At the HISS level, the (11-20) Hf2TiSiC4 surface in P3m1, No. 156 (5.1 Å film) shows a computed bandgap of 0.96 eV.

According to HSE06, HfNb2TiO8 in Imm2, No. 44 has a computed bandgap of 0.00 eV.

At the PBE0@PBE level, a nanosheet of SbInSeTe2 in R3m, No. 160 (1 layer) shows a computed bandgap of 1.72 eV.

According to HSE06+D3(BJ), a nanosheet of Zr2TaSe6 in R-3, No. 148 (1 layer) has a computed bandgap of 0.00 eV.